Simulation summary

| Crystal | Case | Method | Remark | Result |
|---|---|---|---|---|
| m-HfO2 | C_O, threefold O site, charge +4, C relaxed off the site, like an interstitial beside a vacancy | PBEsol | - | distance from C to O (the 5th nearest O among the neighbors of C and of its starting site) 2.82 Å; stretching force constant between C and O (the 5th nearest O among the neighbors of C and of its starting site) 1.3 eV/Å² |
| pristine NiAl (110) facet | N atom (bonded to H, and to 2 Al and Ni of the surface) of intact adsorbed NH, coverage 1.08 per nm² | PBEsol ΔSCF on r2SCAN+rVV10 geometries | its lab check passed, but had no case like this | core-level N 1s binding energy (from the Fermi level, calibrated to one measured line) 396.99 eV |
| diamond cubic Si | Ta_i, net spin 3 μB at charge +2 and 2 μB at charge +1 | DD-r2SCAN | the spin is unsure; such values missed their lab check | relaxation energy (charge +2, from the geometry of charge +1) 0.08 eV; Huang Rhys factor (charge +2, from the geometry of charge +1) 2.7; effective phonon energy (charge +2, along the +2/+1 configuration coordinate) 28 meV; relaxation energy (charge +1, from the geometry of charge +2) 0.08 eV; Huang Rhys factor (charge +1, from the geometry of charge +2) 2.6; effective phonon energy (charge +1, along the +2/+1 configuration coordinate) 29 meV |
| gas-phase reaction AlCl2(OEt) → AlCl(OEt) + Cl | - | PBE0-D3(BJ) | - | Al-Cl distance to the leaving ligand in the reactant 2.080 Å; total Wiberg-Mayer bond order to the leaving ligand 0.94; relaxed force constant of the bond that breaks 269 N/m; Bader charge on the leaving ligand in the reactant -0.81 e; electronic dissociation energy to unrelaxed fragments 485 kJ/mol |
| anatase cell of 8 TiO2 units with 2 Sc and 2 Sb occupying Ti positions | lowest arrangement found, stress-free | LDA | the same calculation in r2SCAN+rVV10 missed its lab check; these methods wrongly put other TiO2 phases below rutile | energy relative to the rutile phase 44.4 meV per formula unit |
| polar o-phase (Pca21) Hf0.5Zr0.5O2 (011) film with 8 layers of metal ions and vacuum on both sides | polar axis c, Hf and Zr in alternate planes, with 5 H2O taken up on each face per 37 Å² cell | r2SCAN+rVV10 | not checked against measurements | effective coordination number in cation layer 7 (counted from the polarization's positive face) 6.6; effective coordination number in cation layer 8 (counted from the polarization's positive face) 6.6 |
| monoclinic ZrO2 | C_O–V_O complex, charge -1, spin 1/2, on the O site with 4 Zr at a mean 2.21 Å and the O site with 3 Zr at a mean 2.09 Å, about C1 symmetry, nucleus: Zr with 6 O at 2.04 to 2.28 Å, with the most spin | HSE06 | hardly checked against measurements for such a metal; much of the isotropic part may be the PAW potential's error; the isotropic part is numerically unsure by about 3 MHz; the orbital term is left out, and may be large; the isotropic part lacks core polarization | principal ⁹¹Zr hyperfine value (smallest in size) -78.7 MHz; principal ⁹¹Zr hyperfine value (middle in size) -90.4 MHz; principal ⁹¹Zr hyperfine value (largest in size) -131 MHz |
| SiCl3F(ads) → SiCl3(ads) + F(ads) on Si-terminated NbSi2(10-12) | - | harmonic transition-state theory on RPBE//rev-vdW-DF2 | the saddle is mainly another motion than the bond's breaking | log10 of the backward rate constant in s⁻¹ (300 °C, per site at unit coverages) 4.5; log10 of the reaction probability per collision from the gas (300 °C) -13.8 |